Simulation summary

TmCrO3 (Pnma) / r2SCAN+U (remark: 4f moments left out) / net magnetic moment: 0.00 μB per atom
TiW7 (Im-3m), (310) surface / r2SCAN / surface energy: 3.87 J/m²
Cr<sub>2</sub>O<sub>5</sub>P (#15) / r2SCAN+U / net magnetic moment: 0.00 μB per atom
CsBiMo2O8 (Pccm) / r2SCAN / volume: 16.8 Å³ per atom
FeIrO4 (I41md) / r2SCAN+U (remark: without scattering by electrons or spins) / lattice thermal conductivity along a at 300 K by the Boltzmann equation in r2SCAN+U: 18.91 W/(m K) / lattice thermal conductivity along b at 300 K by the Boltzmann equation in r2SCAN+U: 18.91 W/(m K) / lattice thermal conductivity along c at 300 K by the Boltzmann equation in r2SCAN+U: 17.60 W/(m K) / lattice thermal conductivity in its best direction at 300 K by the Boltzmann equation in r2SCAN+U: 18.91 W/(m K) / mean lattice thermal conductivity with one isotope of each element at 300 K by the Boltzmann equation in r2SCAN+U: 18.54 W/(m K)
NaSbI<sub>4</sub> (#13) / r2SCAN+rVV10 / density: 4.62 g/cm³ / energy above competing phases: 1 meV/atom / cohesive energy: 2.36 eV/atom
β-ZnPd (#123) / r2SCAN with the coupling to phonons / Sommerfeld coefficient γ in r2SCAN, with any correction for spin-orbit coupling: 1.13 mJ/(mol K²)
V<sub>2</sub>ZrK<sub>2</sub>O<sub>8</sub> (#147) / r2SCAN+U / net magnetic moment: 0.00 μB per atom
Zn<sub>2</sub>Ba<sub>3</sub>As<sub>4</sub> (#12), (001) surface plane / r2SCAN+rVV10 / work function: 3.10 eV
BeRb<sub>4</sub>P<sub>2</sub> (#166) / HSE06 with spin-orbit coupling where it matters, at 300 K / density-of-states mass of the holes in HSE06: 5.19 mₑ
β-BiAsO<sub>4</sub> / r2SCAN / lattice thermal conductivity along a at 300 K by the Boltzmann equation in r2SCAN: 2.91 W/(m K) / lattice thermal conductivity along b at 300 K by the Boltzmann equation in r2SCAN: 2.91 W/(m K) / lattice thermal conductivity along c at 300 K by the Boltzmann equation in r2SCAN: 2.01 W/(m K) / free path beyond which half of the heat is carried at 300 K by the Boltzmann equation in r2SCAN: 5.5 nm / mean lattice thermal conductivity with one isotope of each element at 300 K by the Boltzmann equation in r2SCAN: 2.61 W/(m K) / share of the heat-carrying phonons' scattering that is by four-phonon collisions at 300 K by the Boltzmann equation in r2SCAN: 10.3 %
Al<sub>3</sub>Fe<sub>8</sub> (#166) / PBEsol / mean spin polarisation of a current that phonons alone scatter: 75 % / largest spin polarisation along any direction of a current that phonons alone scatter: 78 % / size of the mean spin polarisation of a current that phonons alone scatter: 75 % / phonon-limited resistivity at 300 K along the best direction: 16.22 μΩ cm
In<sub>4</sub>NiMg (#140) / r2SCAN+rVV10 / density: 7.20 g/cm³ / energy above competing phases: 37 meV/atom / cohesive energy: 3.00 eV/atom / states at Fermi level: 0.39 per eV per atom
Cd2TeS (P3m1) / phonons at Γ and the response to a field (r2SCAN+rVV10) / static permittivity, as AMSET was given it: 10.2 / polar phonon's effective energy: 28 meV
CoCaSiN (#129) / r2SCAN / shear modulus: 69 GPa / Young's modulus: 175 GPa
VW3 (Immm), (112) surface / r2SCAN / work function: 4.81 eV
GaV<sub>5</sub>C<sub>2</sub> (#38) / r2SCAN / formation energy: -0.44 eV per atom
Pt<sub>2</sub>Ta (#63) / r2SCAN / shear modulus: 85 GPa / Young's modulus: 231 GPa
Sc3CrO6 (R-3) / r2SCAN (remark: the magnetic order is undecided) / largest atomic moment: 2.43 μB / magnetisation: 0.00 T / lead of parallel spins over the best other order: -1 meV per magnetic atom
Na<sub>6</sub>OTe<sub>2</sub> (#164), temperature: 300, grain: 20 / PBEsol / lattice thermal conductivity along c at 300 K by the Boltzmann equation in PBEsol: 1.11 W/(m K)
Mn3Fe (P4/mmm), (311) surface / r2SCAN / surface energy: 2.18 J/m²
AlInAg<sub>2</sub>Se<sub>4</sub> (#82) / DD-r2SCANH with spin-orbit coupling / excess of the least direct gap over the band gap by DD-r2SCANH: 0.00 eV
LiGeSbSe3 (P3m1), gap: HSE06, wavelength: 1550, thickness: 500 / r2SCAN+rVV10 with independent particles and HSE06's gap / spread of the onset of absorption between polarisations: 0.19 eV / absorption coefficient at 1550 nm: 0.00 per μm / limiting solar efficiency of a film 500 nm thick: 26.1 % / electronic permittivity by independent particles: 17.68
La4Mg3Sn (R-3m) / r2SCAN, with independent particles / film's extinction coefficient k at 193 nm: 1.96 / film's refractive index n at 193 nm: 0.85 / thickness for an optical density of 3 at 193 nm: 58 nm
Bi<sub>2</sub>Sr (#11) / r2SCAN+rVV10 / bulk modulus: 33 GPa
Ga<sub>4</sub>SrSe<sub>7</sub> (#31) / G₀W₀@r2SCAN (with r2SCAN's spin-orbit coupling added) / theoretical least direct gap by G0W0 with spin-orbit coupling: 3.21 eV / theoretical excess of the least direct gap over the band gap by G0W0 with spin-orbit coupling: 0.00 eV
Ni<sub>3</sub>LiO<sub>4</sub> (#12) / HSE06 / formation energy: -1.50 eV per atom
Ta<sub>5</sub>Si<sub>3</sub>N (#193), start: r²SCAN / G₀W₀@r2SCAN / quasiparticle weight Z at the Fermi level by G0W0 from r2SCAN: 0.74 / narrowing of the bands at the Fermi level by G0W0 from r2SCAN: -1 % / occupied bandwidth by G0W0 from r2SCAN: 12.05 eV
Ti<sub>2</sub>In<sub>2</sub>O<sub>7</sub> (#227) / HSE06 / theoretical least direct gap: 2.28 eV / density: 5.96 g/cm³ / energy above competing phases: 126 meV/atom
ZnNi<sub>2</sub>Ca<sub>2</sub> (#71) / r2SCAN / resistivity at 300 K of a square wire 8 nm wide in r2SCAN, with any correction for spin-orbit coupling: 19.9 μΩ cm / Drude lifetime of the electrons at 300 K: 13.4 fs / phonon-limited resistivity at 77 K by Ziman's formula in r2SCAN, with any correction for spin-orbit coupling: 3.20 μΩ cm / plasma energy in r2SCAN: 4.65 eV / rise of the phonon-limited resistivity with temperature at 300 K in r2SCAN, with any correction for spin-orbit coupling: 0.350 % per K / ratio of the highest to the lowest resistivity by direction in r2SCAN, with any correction for spin-orbit coupling: 1.70
Co<sub>3</sub>B<sub>2</sub> (#127) / r2SCAN / volume: 8.3 Å³ per atom
SrK<sub>6</sub>Cl<sub>8</sub> (#225) / HSE06 / net magnetic moment: 0.00 μB per atom